Calculated properties

Task: estimate the r2SCAN+rVV10 result for a (10-10)-oriented surface of hexagonal NiSnY in P-62m (6.2 Å thick film).
Answer: vacuum work function 3.4 eV

Task: estimate the DFT-HSE06 result for a (001)-oriented surface of monoclinic AlPt6Y2 in C2/m (18.0 Å thick film).
Answer: vacuum work function 4.6 eV

Task: estimate the HSE12s result for monoclinic Ca2In7Rh2Sn in Cm (long dopant–dopant distance).
Answer: average DOS within approximately ±0.4 eV of the Fermi level 0.216 states/eV per atom

Q: What does DFT-HSE06 give for the P_{i}× defect in trigonal Ba3Bi2Na3P in P31m (27 atoms/cell)?
A: The calculated HOMO-LUMO energy gap ΔE_HL is 0.351 eV, the net spin magnetization integrated over the cell is 1 μ_B and the highest spin moment of any atom is 0.190 μ_B.

Q: What does PET-MAD-S 1.6 (machine-learned potential) give for rhombohedral IrPt3Sb8 in R-3?
A: The Voigt–Reuss–Hill shear modulus is 56.74 GPa, the E_Hill is 145.1 GPa, the elastic stiffness constant C11 is 182.3 GPa, the elastic stiffness constant C12 is 70.13 GPa, the elastic stiffness constant C13 is 74.98 GPa and the elastic stiffness constant C33 is 178.1 GPa.

Task: estimate the DFT-PBEsol result for the (100) surface of KSr2RuO5 in Immm (7.7 Å film) (remark: not the ground state).
Answer: IP 2.8 eV

Task: estimate the DFT-HSE06 result for the Si_{Al} defect in orthorhombic AlF5Mn in Cmcm (1 of 6 replaced) (remark: doubtful: the moment doesn't fit the electron count, so bands are partly filled on this k-mesh).
Answer: calculated largest E_g near the Fermi energy 5.319 eV, calculated HOMO-LUMO energy gap ΔE_HL 0.000 eV, net spin magnetization integrated over the cell 29.5 μ_B and highest spin moment of any atom 4.614 μ_B

Task: estimate the SCAN+rVV10 result for LaPtPdIn in P-6m2.
Answer: average DOS within approximately ±0.2 eV of the Fermi level 0.466 states/eV per atom

Task: estimate the DFT-PBEsol result for a (10-10)-oriented surface of hexagonal Au5Y3 in P-62m (12.6 Å thick film).
Answer: E_surf 1.4 J/m²

Q: What does PBEsol+D3(BJ) give for Ag substituting for Cu (site 2 of 2) in Cu2I3 in Cc (1 in 12)?
A: The average DOS within approximately ±0.4 eV of the Fermi level is 0.922 states/eV per atom.

Q: What does DFT-r2SCAN give for a (100)-oriented surface of monoclinic Ba2Bi2S5 in C2/m (11.8 Å thick film)?
A: The CBM depth below vacuum is 2.4 eV.

Q: What does DFT-PBEsol give for the Bi_{Te} defect (next to 4 Pb and 2 Sn) in triclinic Pb3Se2SnTe2 in P1 (1 of 8 replaced)?
A: The substitution energy E_sub is 1.3 eV.

Task: estimate the DFT-HSE06 result for a neutral O interstitial in LiLa2FeO6 in R-3 (40-atom cell, from the pure elements) (remark: not the ground state; doubtful: it includes the strain energy of another functional's geometry).
Answer: E_f 2.0 eV

Q: What does MS0 give for CsCrTe2 in R-3m?
A: The electron effective mass is 0.38 m0.

Q: What does revTPSS give for a (100)-oriented surface of tetragonal GeLi2PbSe4 in I-42m (10.3 Å thick film)?
A: The CBM depth below vacuum is 4.2 eV.

Q: What does DFT-r2SCAN give for cubic Ca3NTe in Pm-3m?
A: The average DOS within approximately ±0.4 eV of the Fermi level is 0.366 states/eV per atom.